amorphous 3:1:1 indium-gallium-zinc oxide, Zn atom (bonded to 4 O; 3.43 Å from the defect) at an O vacancy with one H 2.1 Å away (charge -1; as H on metal; the missing O was bonded to 1 In and 3 Zn; the metals nearest to the vacant site are Zn at 1.6 Å, Zn at 1.9 Å, In at 2.0 Å, Zn at 2.7 Å and Zn at 3.3 Å) / LAK on r²SCAN geometries (remark: such values missed their lab check; a learned potential made the glass; it may ionize in a larger cell; metals trap two of the electrons, and in HSE06 such forms are almost never as stable as charge +1) / electric quadrupole interaction constant C_Q(⁶⁷Zn) 46.2 MHz
m-HfO$_2$, calcium dopant on a hafnium site adjacent to a nitrogen dopant on an oxygen site, charge +3, on the O site with 3 Hf at 2.04 to 2.14 Å, atom: O with 1 N at 1.40 Å, 2 Hf at 2.21 to 2.44 Å and 1 Ca at 2.43 Å, 1.4 Å from the defect / r²SCAN / O Bader charge q (ground state) -0.87 e / O Bader charge variation ΔQ with respect to the perfect lattice 0.42 e
bare Ni(111) surface, ordered monolayer of the alcohol C8H18O (R-OH → RO* + ½ H2, R = octyl), 5.5 molecules per nm², 2 per cell / BEEF-vdW on rev-vdW-DF2 geometries (remark: this kind of calculation missed its lab check; such changes were mostly too negative) / work function difference (coated minus uncoated) -2.03 eV
AlN, calcium dopant on an aluminum site adjacent to a silicon dopant on an aluminum site, charge +1, spin 1/2, about C1 symmetry, nucleus: N with 4 Al at 1.86 to 1.90 Å, 2.79 Å from the atom with the most spin / HSE / ¹⁴N A-tensor eigenvalue of smallest magnitude 0.47 MHz / ¹⁴N principal hyperfine coupling constant (middle by magnitude) 0.49 MHz / largest-magnitude principal value of the ¹⁴N hyperfine tensor 10.0 MHz / core spin-polarisation contribution to the ¹⁴N Fermi contact term -3.02 MHz
one H$_2$ molecule on free-standing monolayer 1H-MoTe$_2$ with a single Te vacancy in the top face / RPBE-D3(0) on r²SCAN+rVV10 geometries (remark: r2SCAN+rVV10 missed its lab check on the few such cases measured; one such state, which may not be the lowest) / relative energy of the dissociated chemisorbed state (free-gas reference) -0.75 eV
reaction WCl$_6$* + Si* → WCl$_5$* + SiCl* on Si-terminated tetragonal WSi$_2$(112) precovered with 14.5 Si per nm², 1.24 nm² cell / harmonic transition-state theory on optB88-vdW//rev-vdW-DF2 (remark: the same calculation in rev-vdW-DF2 missed its lab check on clean surfaces' barriers; the layer rearranges into a lower form than its reference; an adsorbed state may be short-lived; the surface itself rearranges; the search may have missed a lower arrangement of the layer) / 200 °C forward rate constant per site at unit coverages, log10(k/s⁻¹) 1.6 / 300 °C forward rate constant per site at unit coverages, log10(k/s⁻¹) 3.6 / 400 °C forward rate constant per site at unit coverages, log10(k/s⁻¹) 5.0
amorphous HfO$_2$/amorphous InGaZnO$_4$ heterostructure, added Hf atom (bonded to 6 O at 1.95 to 2.24 Å; 2.9 Å into the amorphous InGaZnO4 from the interface) at Hf on Ga's site with added H (charge +2; 2.3 Å into the amorphous InGaZnO4 from the interface) in a stack / r²SCAN ΔSCF on HSE06 geometries (remark: atoms' shifts narrowly missed their lab check; one small model of the interface; includes a wider rearrangement of the stack; the band offset between the layers probably has the wrong sign) / Hf 4f core-level shift vs. HfF$_4$ gas (solid BE from the a-InGaZnO$_4$ VBM, gas BE from the vacuum level) -10.46 eV
reaction Al(CH3CH(CH2)CH3)2(hfac)* → Al(CH3CH(CH2)CH3)(hfac)* + CH3CH(CH2)CH3* on Al/Cu-terminated η2-CuAl(001) (axes b < c < a), hfac: hexafluoroacetylacetonate / harmonic transition-state theory on rev-vdW-DF2 (remark: this method missed its lab check on barriers; an earlier saddle may be higher) / log10 of the forward rate coefficient in s⁻¹ at 200 °C 11.2 / log10 of the forward rate coefficient in s⁻¹ at 300 °C 11.5 / log10 of the forward rate coefficient in s⁻¹ at 400 °C 11.6 / log10 of the reverse rate constant in s⁻¹ at 300 °C, per site at unit coverages 3.7 / log10 of the reactive uptake coefficient per gas-surface collision at T = 300 °C 0.0
beta-Ga$_2$O$_3$ in C2/m, beryllium dopant on a gallium site adjacent to a fluorine dopant on an oxygen site, charge 0, at a 4-fold site of Ga and a 3-fold site of O, Cs symmetry, local vibrational mode: the highest of 2 / r²SCAN (remark: its lab check passed, but had no case like this) / ω$_{harm}$ 907 cm^-1
MgO, aluminum dopant on a magnesium site adjacent to a titanium dopant on a magnesium site, charge +1, spin 1, about C2v symmetry, nucleus: Ti with 6 O at 2.14 to 2.17 Å, part of the defect and with the most spin / r²SCAN on HSE06 geometries (remark: transition-metal guests' couplings missed their lab check; the orbital term is left out, and may be large; in a test radical the isotropic part was over 25% off the all-electron value) / dipolar hyperfine constant T for ⁴⁷Ti (A∥ = a$_{iso}$ + 2T) -5.53 MHz
reduction half-reaction of [WOF$_4$(OH)]⁻ in aqueous solution, [WOF$_4$(OH)]⁻ + H⁺ + e⁻ → [WOF$_4$(H$_2$O)]⁻ / ωB97M-V/SMD//B3LYP-D4 with 12 explicit outer waters (remark: the method's mean absolute error on like measurements is 0.19 V) / standard potential E° vs. SHE 0.01 V
Si0.5Ge0.5(100), with OH on each dimer's Si and H on its Ge, on alternate sides of the row, band of the Si-O stretch of OH bonded to Si (mixed with the bend of OH bonded to Si; motion of the slab's own bonds; the lower in wavenumber of 2 such; 2 modes per cell) at the reacting site before the step O-H* + Hf(NMe2)4 → O-Hf(NMe2)3* + HNMe2, 1.2 nm² cell / rev-vdW-DF2 (remark: one random arrangement of the alloy) / average bond length for the stretching mode 1.677 Å
gas-phase formation of Ti(SiCl$_3$)(CH$_3$)Cl$_2$ and HCl from Ti(CH$_3$)Cl$_3$ and SiHCl$_3$ by silylation / ωB97X-D3(BJ) / ΔS‡(298 K, 1 bar) relative to separated reactants on the singlet surface -172.6 J/(mol K) / ΔE$_{ZPE}$ (singlet TS minus separated reactants) -3.5 kJ/mol
ZrB$_2$ in P6/mmm, beryllium dopant on a zirconium site / optB86b-vdW on r²SCAN geometries (remark: not checked against measurements; may not be converged with the cell's size) / Be impurity formation energy, referenced to bulk Be and bulk Zr 4.46 eV
HfZrO$_4$ in Cmmm, silver dopant on a zirconium site, in the growth that favours it most, with chemical potentials relative to the elements of 0 eV for Ag and -9.04 eV for Zr / r²SCAN with HSE06 band edges (remark: the host itself is unstable; the chemical potentials are unsure; not checked against measurements) / formation energy (charge +1, Fermi level at VBM) 2.86 eV / formation energy (charge 0, Fermi level at VBM) 3.82 eV / formation energy (charge -1, Fermi level at VBM) 5.01 eV / formation energy (charge -2, Fermi level at VBM) 7.03 eV / formation energy (charge -3, Fermi level at VBM) 9.72 eV / defect formation energy E^f for a mid-gap Fermi level 1.73 eV
amorphous gallium zinc oxide with an atomic Ga:Zn ratio of 1:2, O atom (bonded to 1 Ga and 2 Zn; to 1 Ga and 3 Zn without the defect; 2.11 Å from the defect) at an O vacancy (charge +2; the missing O was bonded to 1 Ga and 3 Zn; nearest metals Zn at 2.1 Å, Ga at 2.3 Å, Zn at 2.5 Å, Zn at 2.7 Å and Zn at 2.9 Å) / HSE06 on r²SCAN geometries (remark: such values missed their lab check; a learned potential made the glass; includes a lasting rearrangement of the glass; the sign means little, as η is near 1) / oxygen-17 quadrupolar coupling C_Q -3.57 MHz
pair of adjacent S vacancies in the same atomic plane of a freestanding 2H-MoS$_2$ monolayer / HSE (remark: the spin is unsure; such sites, shapes and spins missed their lab check) / net spin magnetic moment (q = -2) 2 μB
bare Cu2O(111), C atom (in C2H5; bonded to 2 H and C, and to O of the surface) of reacted ZnEt2 (split into C2H5Zn (on Cu and O) and C2H5O (with O from the slab, with no bond to the surface)), coverage 0.81 per nm² / r²SCAN on r²SCAN+rVV10 geometries (remark: another termination may be more stable; the surface is metastable, as it has a lower form; includes a rearrangement of the slab; other products may be lower; less sure, as electrons probably drifted into a level that the hole pulls down) / Bader charge on core-ionised C, counting the hole's positive charge -0.59 e / change in adsorbate Bader electron population from the ground state to the core-hole state (overestimates electron transfer) 0.60
Ta(CH3)(NH)Cl adsorbed on N-terminated ε-TaN(10-11) / rev-vdW-DF2 (remark: some starts fell apart, so it may be short-lived) / maximum C-H bond length within the adsorbate 1.16 Å / Ta–Cl bond distance in the adsorbate 2.32 Å / Ta–N bond distance in the adsorbate 2.03 Å / N–H bond distance in the adsorbate 1.03 Å
monoclinic P21/c HfO$_2$ doped with 6.25% Ti on the cation sites, clamped to the polar phase's (001) plane at 0% biaxial strain, in its own lowest orientation, one quasi-random Hf30Ti2O64 cell / LDA (remark: not checked against measurements) / computed E$_{gap}$ (counting any defect levels) 3.08 eV
alpha-Al2O3 in R-3c, Ge on Al's site next to Zn on Al's site, charge +1, spin 1/2, about C1 symmetry, nucleus: O with 3 Al at 1.86 to 1.95 Å and 1 Zn at 1.92 Å, 3.93 Å from the atom with the most spin / HSE / ¹⁷O hyperfine coupling (A$_{xx}$ + A$_{yy}$ + A$_{zz}$)/3 -23.0 MHz / anisotropic ¹⁷O hyperfine coupling constant b (A∥ = a + 2b) -28.4 MHz / C$_Q$(¹⁷O) -4.22 MHz / asymmetry of the EFG tensor 0.74 / Voronoi spin population of the atom 0.166 electrons / atomic s spin population ρ$_s$ (PAW sphere) 0.004 electrons
amorphous indium gallium oxide with an atomic In:Ga ratio of 3:1, In atom (neighbours O at 2.17, 2.24, 2.24, 2.24 and 2.31 Å; nearest metal Ga at 2.96 Å; 1.95 Å from the defect) with the most spin in its sphere at an O vacancy with one H 3.2 Å away (charge 0; as H on metal; the missing O was bonded to 4 In; the metals nearest to the vacant site are In at 1.9 Å, In at 2.0 Å, In at 2.4 Å, In at 3.8 Å and In at 3.8 Å) / LAK on r²SCAN geometries (remark: a learned potential made the glass; it may ionize in a larger cell; this form is never the stable one in HSE06) / s contribution to the local spin moment in the PAW sphere 0.141 electrons / p-projected spin density integrated over the atomic PAW sphere 0.068 electrons / spin-up minus spin-down d occupation in the atom's PAW sphere 0.003 electrons
H interstitial close to the Ge(110)/GeO$_2$ interface, 7.7 Å into the Ge from interface 1, bonded to 2 Ge at charge +1, bonded to 1 Ge at charge -1 / TASK (remark: one site in one model; shallow levels aren't counted; its depth differs with its charge) / equilibrium charge state at E$_F$ = E$_{VBM}$ of Ge 1 e / most stable charge state for a Fermi level at the Ge conduction-band edge -1 e
NbAl3 in I4/mmm, D022 structure, in biaxial tension in (100), equal strains in the plane, free along its normal / r²SCAN (remark: not checked against measurements; approximate; only a few wavevectors were tested) / critical true stress σ$_c$ (phonon instability occurs first) 17.0 GPa / critical biaxial engineering strain ε$_c$ for the first instability 9.6 %
HfN in Fm$\bar{3}$m, helium interstitial defect, most stable site, He next to 4 N and 4 Hf / r²SCAN / nearest He–N separation 2.02 Å / nearest He–Hf separation 2.07 Å / He offset from the nearest ideal N position 1.95 Å
4H-SiC in P63mc, Sc on Si's site next to interstitial C, on the quasi-cubic site of Si, net spin 0 μB at charge -1 and 1 μB at charge -2 / HSE / mass-weighted displacement ΔQ between charge states -1 and -2 1.13 amu^½ Å / largest atomic displacement between the -1 and -2 charge states 0.11 Å
clean Ru(0001) surface, O atom (bonded to C and Ti, and to Ru of the surface; one of 3 alike) of intact adsorbed Ti(OiPr)4, coverage 0.63 per nm² / r²SCAN+rVV10 / bonded O–C distance 1.43 Å / bonded O–Ti distance 1.88 Å / adsorbate–surface O–Ru bond length 2.14 Å / Δz above the uppermost heavy atom of the adsorbate-free surface 2.2 Å
γ-InSe (R3m) with 3.12 % of the Se atoms substituted by As, i.e. 5.3×10²⁰ As per cm³, bulk layered crystal, periodic array of neutral dopants, site beside 3 In (in its layer's lower half, along z), at the undoped r2SCAN+rVV10 lattice, site symmetry 3m, no spin-orbit coupling / r²SCAN on r²SCAN+rVV10 geometries (remark: not checked against measurements; another form is close in energy, and other methods may prefer it) / dopant-induced VB edge shift (host-core reference) 0.133 eV / Bloch spectral weight of the VB edge 90 % / atom-projected weight of As at the valence band edge E$_V$ 7.7 % / host-core-aligned shift of the conduction band minimum (CBM) with doping 0.055 eV / unfolded spectral weight of the conduction band minimum 99 % / atom-projected weight of As at the conduction band edge E$_C$ 1.1 %
bilayer of GaSe-type GaInS2 (S-Ga-In-S from the bottom) on SnSe2 midway between AbC AbbA and AbC BccB stacking, sites lettered from the bottom, anions in capitals, strained to a common lattice / rev-vdW-DF2 (remark: not checked against measurements; sensitive to the choice of valence shells) / energy relative to AbC AbbA stacking 20.38 meV per unit cell / interlayer distance between facing atomic planes 3.176 Å
hexagonal BN, magnesium dopant on a boron site adjacent to a nitrogen-site vacancy, at the measured lattice, charge +1, spin 1/2, about Cs symmetry, nucleus: N with 3 B at 1.46 to 1.49 Å, 2.5 Å from the atom with the most spin, mean of 2 alike / r²SCAN on HSE06 geometries / ¹⁴N quadrupole coupling constant e²qQ/h 0.76 MHz / Voronoi spin population of the atom 0.008 electrons
InP, phosphorus antisite on the indium site adjacent to a phosphorus antisite on the indium site, charge +2, Cs symmetry, local vibrational mode: the 6th highest of 12 found about its light atoms, mostly of atoms other than the defect's P and P, in a phonon gap / r²SCAN (remark: its lab check passed, but had no case like this; the defect has a further local mode, which wasn't calculated; further local modes may be missing; may depend on the cell's size and k-points) / ω$_{harm}$ 269 cm^-1
a single Ti adatom on Au(111) under 1.5% of biaxial compression / GGA-PBEsol (remark: the same calculation in r2SCAN+rVV10 missed its lab check on metal adatoms; the adatom is metastable, as it's lower once it enters or rearranges the surface) / adatom adsorption energy, E$_{ads}$ = E(slab+atom) − E(slab) − E(atom) -4.160 eV